1. tetragonal MgF2(101) slab, 12.8 Å thick layer: HSE E_surf 0.8 J/m2
2. VPt2S4Te2 [P-1], neutral Te-on-V antisite, 36-atom cell: PBEsol+DMFT largest screened d-shell local moment in the paramagnetic phase 2.053 Bohr magnetons, largest instantaneous d-shell moment m_inst 2.499 Bohr magnetons
3. GaAl4B3N8 [Cm], neutral Va_Al defect (site 3 of 4), 48-atom simulation cell: HISS theoretical maximum bandgap in the neighbourhood of the Fermi energy 2.757 eV, theoretical energy of the lowest unoccupied state relative to the highest occupied state 1.557 eV, net spin magnetisation per cell 3 Bohr magnetons, largest atomic spin magnetic moment 0.623 Bohr magnetons
4. Pb3SnSe2Te2 [P4mm], Ag_Sn defect, site fraction 1/4: LDA (remark: doubtful: it includes the strain energy of another functional's geometry) energy of substitution 0.9 eV
5. NiPdAuZn [Pmmm]: GGA-PBEsol (remark: doubtful: the cell and its end members may not have kept one structure) formation energy referenced to the P4/mmm phases of Ni2AuZn and Pd2AuZn 4.010 meV atom⁻¹
6. NaAlH4(101) slab [I41/a], 13.5 Å thick layer: HSE E_surf 0.2 J/m2
7. AgAl3 [P4/nmm], (100) surface, 7.2 Å film: HISS (remark: doubtful) density of states N(E) averaged over approximately E_F ± 0.2 eV 0.318 states/eV per atom
8. ReOCl4 [I4], S_O defect, site fraction 1/5: TASK net spin magnetisation per cell 5 Bohr magnetons, largest atomic spin magnetic moment 1.002 Bohr magnetons
9. SrMgPt2Sn [I-4m2], neutral Mg_Pt defect, relative to the pure elements, supercell of 25 atoms: PET-OMat-S (machine-learned potential) formation energy E_f 1.8 eV
10. MgZn2O3 [I-4m2], neutral Va_Mg defect, relative to the pure elements, supercell of 30 atoms: r²SCAN formation energy E_f 8.8 eV
11. Sc5O2 [P-1]: HISS density of states N(E) averaged over approximately E_F ± 0.4 eV 0.634 states/eV per atom
12. AuAsTe [Pca21]: r²SCAN+rVV10 ΔH_f 0.0 eV/atom
13. Cs2MnF2Cl4 [I4/mmm], (100) surface, 3.4 Å film: HSE theoretical energy band gap 2.4 eV
14. Zr3Ti3GaBiSb [P-6]: r²SCAN ΔH_f -0.6 eV/atom
15. Mg3WN3(001) slab [Cmcm], 4.4 Å thick layer: vdW-DF-cx valence band maximum below the vacuum level 2.7 eV
16. AgBC4PN3 [R3m]: GGA-PBEsol (remark: doubtful) hole effective mass (harmonic mean over directions) 2.135 mₑ
17. Na2ZrF6 [P-31m], neutral Zr interstitial, 27-atom cell, from the pure elements: r²SCAN+D3(BJ)-ATM formation energy E_f 3.6 eV
18. Sr3RuC4 [C2/m], (010) surface, 5.6 Å film: r²SCAN density of states N(E) averaged over approximately E_F ± 0.2 eV 0.457 states/eV per atom
19. Ca2Au2Zn(100) slab [P4/mbm], 11.0 Å thick layer: GGA-PBEsol (remark: doubtful) density of states N(E) averaged over approximately E_F ± 0.2 eV 0.452 states/eV per atom
20. ordered Cs0.5Rb0.5NaSe0.5S0.5 [Imm2]: LDA effective mass of electrons 0.24 mₑ
21. Cd4AsSe2I(100) slab [I-42m], 6.2 Å thick layer: PET-OMat-S+D3(BJ) (machine-learned potential) E_surf 0.4 J/m2
22. La9In3C2 [P-3m1], neutral In interstitial, 28-atom cell: HSE12s density of states N(E) averaged over approximately E_F ± 0.4 eV 0.634 states/eV per atom
23. Ca2AuO2Br [R-3m]: GW (G0W0@PBEsol) theoretical maximum bandgap in the neighbourhood of the Fermi energy 4.231 eV, theoretical energy of the lowest unoccupied state relative to the highest occupied state 4.231 eV
24. Cd3Zn3S4Te2 [Cm], neutral Va_Cd defect (site 3 of 3), 36-atom simulation cell: r²SCAN mean outward relaxation of the nearest neighbours around the defect -0.070 Å, maximum host-atom displacement Δr_max 0.144 Å